TlTe (space group Fm-3m) | isotropic Eliashberg theory in PBEsol | superconducting temperature by isotropic Eliashberg theory: 2.3 K
Li2NbAgB4 (space group P-6m2) | isotropic Eliashberg theory in PBEsol | superconducting temperature by isotropic Eliashberg theory: 0.0 K
cubic perovskite SrPdH3 | isotropic Eliashberg theory in PBEsol | superconducting temperature by isotropic Eliashberg theory: 0.0 K
B2 ScCd (space group Pm-3m) | isotropic Eliashberg theory in PBEsol | superconducting temperature by isotropic Eliashberg theory: 0.0 K